r2SCAN predicts that LiRhO2 [Fd-3m] has a highest polar longitudinal frequency of 621 cm-1.

r2SCAN gives RbNdO2 [R-3m] a highest polar longitudinal frequency of 483 cm-1.

r2SCAN and r2SCAN+rVV10 gives monoclinic ordered ZrSe0.5S1.5 [C2/m] a highest polar longitudinal frequency of 338 cm-1.

r2SCAN predicts that LiCdBO3 [P-1] has a highest polar longitudinal frequency of 1380 cm-1.

r2SCAN and r2SCAN+rVV10 predicts that BaCaAs2 [P-6m2] has a highest polar longitudinal frequency of 237 cm-1.

r2SCAN+U and HSE06 gives tetragonal FeTaMoO6 [P42nm] a highest polar longitudinal frequency of 851 cm-1.

r2SCAN and HSE06 gives melilite-type Sr2CuSi2O7 a highest polar longitudinal frequency of 1070 cm-1.

r2SCAN predicts that orthorhombic Mg6Sn2Si [Immm] has a highest polar longitudinal frequency of 315 cm-1.

r2SCAN+U and HSE06 gives monoclinic MgFeGe2O6 [C2/c] a highest polar longitudinal frequency of 886 cm-1.

r2SCAN gives orthorhombic Y2Ti2O7 [Cmc21] a highest polar longitudinal frequency of 897 cm-1.

r2SCAN predicts that orthorhombic LaF3 [Pmmn] has a highest polar longitudinal frequency of 477 cm-1.

r2SCAN+U and HSE06 predicts that monoclinic Cu3NiO(PO4)2 [P21/c] has a highest polar longitudinal frequency of 1169 cm-1.

r2SCAN predicts that tetragonal ordered PtSe0.25S0.75 [P-4m2] has a highest polar longitudinal frequency of 460 cm-1.

r2SCAN gives benitoite-type BaTiSi3O9 a highest polar longitudinal frequency of 1105 cm-1.

r2SCAN and r2SCAN+rVV10 gives trigonal Ca3Sb2 [P-3m1] a highest polar longitudinal frequency of 224 cm-1.

r2SCAN gives orthorhombic Mg2ZnSeS2 [Cmc21] a highest polar longitudinal frequency of 402 cm-1.

r2SCAN+rVV10 and PBEsol+U predicts that monoclinic Cs2MnP2Se6 [P21/c] has a highest polar longitudinal frequency of 491 cm-1.

r2SCAN and r2SCAN+rVV10 predicts that SnO [Pmn21] has a highest polar longitudinal frequency of 629 cm-1.

r2SCAN gives tetragonal Zn2SiSe4 [I-42m] a highest polar longitudinal frequency of 440 cm-1.

r2SCAN gives rhombohedral ordered Mg0.5Zn0.5O [R-3m] a highest polar longitudinal frequency of 657 cm-1.

PBEsol+U predicts that monoclinic CaNb3O8 [Cm] has a highest polar longitudinal frequency of 970 cm-1.

r2SCAN gives orthorhombic CuAlTeSe [I212121] a highest polar longitudinal frequency of 358 cm-1.

r2SCAN predicts that orthorhombic PN2H [P212121] has a highest polar longitudinal frequency of 3444 cm-1.

r2SCAN predicts that β-Ca(BH4)2 [P42/m] has a highest polar longitudinal frequency of 2477 cm-1.